Calculated properties

cubic silver (Ag) (space group #225), V_Ag at the coherent (111) twin interface, with respect to the same site in the bulk by RPBE on rescaled r2SCAN geometries (VASP) (remark: not checked against measurements) → E_site at d = 0.0 Å from the fault center (hexagonal layer) 0.001 eV, E_site at d = 2.4 Å from the fault center (cubic layer) 0.000 eV
cubic tungsten (W) (space group #229), Ag impurity on the (110) surface, unreconstructed vicinal (5 4 -1) surface, steps along [1-11], terrace width 11.6 Å, one Ag per 8.2 Å of step length, relative to Ag substituting for a surface-layer W atom at the terrace center by RPBE on rescaled PBEsol geometries (remark: not checked against measurements; a single point with large forces left, so relaxing it would change the energy) → site energy E_site of an impurity substituting for a host W atom in the step-edge row -0.51 eV, substitutional site energy at a surface-layer W position at the step bottom 0.92 eV, energy of the adatom site at the step, with the extra W atom at its bulk chemical potential -0.98 eV, terrace adatom site energy E_site (bulk reference for the extra host W atom) -0.71 eV
BP (space group F-43m), Ti on B's site at the coherent twin boundary on (111), a rotation twin, charge +1, relative to its site in the bulk on the polar fault's lower-energy side by HSE06 on r2SCAN geometries (VASP) (remark: not checked against measurements; uncertain by about 0.005 eV from the potential step across the fault) → site energy at 1.0 Å from the fault center toward the anion face (hexagonal stacking) 0.187 eV, E_site at d = 1.6 Å from the fault center (cation-face side, cubic layer) -0.258 eV